First-principles data

We ran DFT (PBEsol) on KLiMgTe2 [P3m1] and found that its elastic constant C13 is 12.37 GPa, its elastic constant C33 is 36.65 GPa, its elastic constant C44 is 13.96 GPa, its Poisson's ratio (Hill average) is 0.258, its longitudinal speed of sound in a polycrystal is 3.428 km/s and its transverse speed of sound in a polycrystal is 1.956 km/s. When Pb4CdSnTe6 [P-3m1] is calculated with DFT (PBEsol), the elastic constant C13 is 36.90 GPa, the elastic constant C33 is 66.35 GPa, the elastic constant C44 is 27.65 GPa, the Poisson's ratio (Hill average) is 0.304, the longitudinal speed of sound in a polycrystal is 3.076 km/s and the transverse speed of sound in a polycrystal is 1.631 km/s. We ran DFT (PBEsol) on GaB2N2P [I-4m2] and found that its elastic constant C13 is 135.6 GPa, its elastic constant C33 is 414.8 GPa, its elastic constant C44 is 196.7 GPa, its Poisson's ratio (Hill average) is 0.194, its Vickers hardness (empirical estimate) is 24.85 GPa and its longitudinal speed of sound in a polycrystal is 9.974 km/s. We ran DFT (r2SCAN) on Gd5In [P4/mmm] (remark: doubtful: it relaxed to a cell whose proportions differ from the given one's by over 8%) and found that its elastic constant C13 is 34.37 GPa, its elastic constant C33 is 52.91 GPa, its elastic constant C44 is 40.55 GPa, its largest spin moment on one atom is 7.944 μB, its Poisson's ratio (Hill average) is 0.252 and its longitudinal speed of sound in a polycrystal is 3.138 km/s. We ran DFT (PBEsol) on Ba3Sc2Cu2O5S2 [I4/mmm] and found that its elastic constant C13 is 64.64 GPa, its elastic constant C33 is 106.4 GPa, its elastic constant C44 is 54.41 GPa, its Poisson's ratio (Hill average) is 0.279, its longitudinal speed of sound in a polycrystal is 5.332 km/s and its transverse speed of sound in a polycrystal is 2.951 km/s. When AlB [R-3m] is calculated with DFT (r2SCAN), the elastic constant C13 is 53.18 GPa, the elastic constant C33 is 260.4 GPa, the elastic constant C44 is 51.38 GPa, the Poisson's ratio (Hill average) is 0.233, the longitudinal speed of sound in a polycrystal is 9.674 km/s and the transverse speed of sound in a polycrystal is 5.705 km/s. When Au3TaSeTe3 [R3m] is calculated with DFT (PBEsol), the elastic constant C13 is 20.48 GPa, the elastic constant C33 is 56.64 GPa, the elastic constant C44 is 18.78 GPa, the Poisson's ratio (Hill average) is 0.268, the longitudinal speed of sound in a polycrystal is 2.514 km/s and the transverse speed of sound in a polycrystal is 1.415 km/s. We ran PBEsol+D3(BJ) on NaBC [P-6m2] and found that its elastic constant C13 is 5.09 GPa, its elastic constant C33 is 233.7 GPa, its elastic constant C44 is 53.20 GPa, its Poisson's ratio (Hill average) is 0.183, its longitudinal speed of sound in a polycrystal is 10.53 km/s and its transverse speed of sound in a polycrystal is 6.558 km/s.